Calculated properties

| Crystal | Symmetry | System | Functional | Remark | Result |
|---|---|---|---|---|---|
| Al<sub>2</sub>SiTe | #115 | - | G₀W₀@r2SCAN | - | theoretical fundamental band gap from G₀W₀ 1.16 eV |
| TbNbRu<sub>2</sub> | #123 | - | r2SCAN | - | shear modulus μ 65 GPa; modulus of elasticity 173 GPa |
| Zn<sub>3</sub>AuGaS<sub>5</sub> | #1 | (03-1)-oriented surface | r2SCAN+rVV10 | a learned potential puts a cut that couldn't be used 0.08 J/m² lower | electron affinity E<sub>ea</sub> calculated with a semilocal XC functional 4.12 eV; semilocal ionization energy 5.88 eV |
| LiBa<sub>4</sub>Mo<sub>2</sub>N<sub>7</sub> | #13 | (10-2)-oriented surface | r2SCAN | perhaps lowered by a distortion | surface energy per unit area 0.83 J m⁻² |
| Ag3PO4 | P-43n | - | r2SCANh | - | magnetic moment 0.00 μ_B/atom |
| Li<sub>2</sub>PbGeS<sub>4</sub> | #121 | (101)-oriented surface | HSE06, as a correction to r2SCAN+rVV10 | - | HSE06 E<sub>vac</sub> − E<sub>VBM</sub> at the most stable surface 5.82 eV; electron affinity (EA) from the HSE06 hybrid functional 2.77 eV |
| Ba<sub>3</sub>La<sub>2</sub>(CO<sub>3</sub>)<sub>5</sub>F<sub>2</sub> | #12 | - | HSE06 | - | theoretical minimum direct energy gap 6.46 eV; theoretical band-gap energy (incl. SOC) 6.39 eV |
| Cd4BeTe5 | I-4 | Li on Cd's site | a hydrogen-like model (on r2SCAN+rVV10's band mass) | a hydrogen-like estimate | acceptor transition level relative to the valence band maximum 0.06 eV; depth of the defect's deepest level from the nearer band edge 0.06 eV |
| TaW4Mo4 | I4/mmm | - | r2SCAN | +2.94 eV on another face | E<sub>ads</sub>(C) − E<sub>ads</sub>(O) (r2SCAN) 3.60 eV |
| HoNiCu<sub>4</sub> | #187 | (0001)-oriented surface, slab: large | the study of adsorption in BEEF-vdW (on RPBE's structures) | - | BEEF-vdW ensemble uncertainty in the Cl adsorption energy 0.16 eV; BEEF-vdW ensemble standard deviation of the OH adsorption energy 0.22 eV; Bayesian error estimate (BEEF-vdW) for the difference in chlorine and OH adsorption energies 0.12 eV |
| Ta<sub>2</sub>Ni<sub>3</sub>Si Laves phase | - | - | r2SCAN | - | mass density 12.21 g/cm^3; energy relative to the most stable decomposition products 19 meV per atom; E<sub>coh</sub> 6.26 eV per atom; DOS at E<sub>F</sub> 0.58 per eV per atom |
| Tm2Si2O7 | C2/m | - | r2SCAN | - | incompressibility 160 GPa |